Computed values

Q: What does r2SCAN+rVV10 give for a substitutional Pd impurity at the Ni site (Pd_Ni) in Zn4NiRh3 (P4/mmm, tetragonal) (1 in 4) (remark: doubtful)?
A: The density of states within about 0.4 eV of the Fermi level is 0.516 states/eV per atom.

Q: What does r2SCAN+SOC give for BaSb3 (C2/m, monoclinic)?
A: The density of states within about 0.4 eV of the Fermi level is 0.160 states/eV per atom.

Task: estimate the AM05 result for Zn3AuAgRh (I4/mmm, tetragonal) (remark: doubtful: it includes the strain energy of another functional's geometry).
Answer: energy of mixing from RhAu2Zn3 and RhAg2Zn3 in the P4/mmm structure -13.64 meV/atom

Q: What does PET-OMat-S (machine-learned potential) give for SnHoMg (I4/mmm, tetragonal)?
A: The volume is 25 Å³ per atom.

Q: What does DFT-PBEsol give for the (10-11) surface of Mg8Ag6Sn (R-3) (12.8 Å film)?
A: The work function is 4.0 eV.

Q: What does HSE06+D3 give for a 2D sheet of Ga5InSe2S4 (Cm, monoclinic) (2 layers) (remark: doubtful)?
A: The electron affinity is 4.0 eV.

Task: estimate the HISS result for Al4InP2As3 (Cm, monoclinic).
Answer: computed widest gap near the Fermi level 2.408 eV and computed gap between filled and empty levels 2.408 eV

Q: What does DFT-r2SCAN give for a neutral Pt-on-Zr antisite (15-fold site) in Zr5Rh2Pt (Fmmm) (32-atom cell)?
A: The mean outward shift of the defect site's first shell of neighbours is -0.021 Å and the largest shift of a host atom is 0.486 Å.

Task: estimate the r2SCAN+D3(BJ) result for a (110) slab of cesium hexachlororuthenate(IV) (Fm-3m, cubic) (7.2 Å film).
Answer: largest spin moment on one atom 1.450 μB

Q: What does MS1 give for the (100) surface of Ti5IrGa2 (I4/mmm) (6.8 Å film)?
A: The density of states within about 0.2 eV of the Fermi level is 1.278 states/eV per atom.

Measurements on Al (fcc, Fm-3m) find a work function of 4.41 eV ((001) face).
Task: estimate the r2SCAN+D4 result for a (001) slab of aluminum (P4132, cubic) (6.9 Å film).
Answer: work function 4.2 eV

Q: What does GW (G0W0@r2SCAN) give for ordered In0.5Al0.5As (P3m1, trigonal)?
A: The computed smallest direct gap is 1.480 eV.